{"formula": "RuFeCaP2", "sg": "I-4m2", "xc": "DFT-r2SCAN", "heat of formation [eV per atom]": -0.84}
{"formula": "BiGdOSe2", "sg": "P4/nmm", "xc": "r²SCAN+rVV10", "dNN(Gd–O) [angstrom]": 2.30, "dNN(Bi–Se) [angstrom]": 2.64}
{"formula": "Ho3Ir3Ga8", "sg": "Immm", "xc": "DFT-r2SCAN", "mean imaginary part of the interband dielectric function from 800 to 2500 nm": 31}
{"formula": "InSn4As5", "sg": "R3m", "xc": "DFT-r2SCAN", "r²SCAN energy gap without spin-orbit interaction [eV]": 0.42}
{"formula": "TlPd2Se3", "sg": "P-3m1", "xc": "r²SCAN shifted to the HSE06 gap", "refractive index for 589 nm light polarised normal to the c axis": 4.18, "real part of the refractive index for E ∥ c at 589 nm": 3.36}
{"formula": "AlAg2F5", "sg": "Immm", "xc": "DFT-r2SCAN", "C11 [GPa]": 181, "C12 [GPa]": 87.8, "C13 [GPa]": 37.6, "C22 [GPa]": 122, "C23 [GPa]": 38.0, "C33 [GPa]": 93.8}
{"formula": "PdGeF6", "sg": "R-3", "xc": "DFT-r2SCAN", "net magnetization [μB per atom]": 0.00}
{"formula": "Al8IrY2", "sg": "P4/mmm", "xc": "DFT-r2SCAN", "unscreened plasma frequency [eV]": 4.63, "RMS Fermi velocity [×10⁵ m/s]": 7.68, "resistivity–mean free path product (ρλ) [×10⁻¹⁶ Ω m²]": 18.6, "lowest plasma frequency ωp [eV]": 3.23, "maximum plasma frequency [eV]": 5.19, "resistivity × MFP along the best axis [×10⁻¹⁶ Ω m²]": 15.3}